Computed values

- fluorinated (001)-oriented m-HfO₂ slab with 7.6 bridge-bonded F atoms per nm², surface Hf atom (bonded to 4 O and 2 F, and to N of the adsorbate; 0.9 Å below the adsorbate-free surface's top heavy atom) beside intact adsorbed SiMe2(NMe2)2, coverage 0.95 per nm²: r2SCAN ΔSCF on r2SCAN+rVV10 geometries (remark: its lab check passed, but had no case like this; one of several forms of this termination; the surface is metastable, as it has a lower form; its calibration, in a metal, may not carry over; less sure for a transition metal in a compound) Hf 4f7/2 core-level binding energy (CLBE, from the surface's pre-adsorption vacuum level, aligned to one measured peak) 22.65 eV